We ran SCAN on orthorhombic Hf₃Nb₃B₄ in No. 38 (remark: doubtful: it includes the strain energy of another functional's geometry) and found that its E_form is -0.57 eV per atom.
When rhombohedral CsLaTe₂ in No. 160 is calculated with SevenNet-0 (machine-learned potential), the E_form is -1.53 eV per atom.
When tetragonal Ni₂InBi₃ in No. 132 is calculated with HSE06 hybrid DFT, the E_form is -0.01 eV per atom.
When monoclinic Cu₃AgCd₂I₈ in No. 5 is calculated with HSE06 hybrid DFT, the E_form is -0.60 eV per atom.
When TiNiAl2 in Cmcm is calculated with DFT-LDA (remark: doubtful: it includes the strain energy of another functional's geometry), the E_form is -0.53 eV per atom.
We ran DFT-LDA on TiPtCuAl in F-43m (remark: doubtful: it includes the strain energy of another functional's geometry) and found that its E_form is -0.73 eV per atom.
When Nb4GeSe8 in F-43m is calculated with PET-OMat-S (machine-learned potential), the E_form is -0.73 eV per atom.
We ran r2SCAN meta-GGA on trigonal Ca₃Zn₂Ga in No. 164 (remark: doubtful: it includes the strain energy of another functional's geometry) and found that its E_form is -0.32 eV per atom.
We ran DFT (PBEsol) on trigonal SrPbTe₂ in No. 162 and found that its E_form is -0.99 eV per atom.
We ran SevenNet-l3i5 (machine-learned potential) on a 2D slab of Pb₈S₄Te₃Se and found that its E_form is -0.41 eV per atom.
We ran r2SCAN meta-GGA on orthorhombic Co₄ZrNbGe₄ in No. 65 and found that its E_form is -0.26 eV per atom.
When tetragonal Pd₆NiSn in No. 123 is calculated with SOGGA, the E_form is -0.24 eV per atom.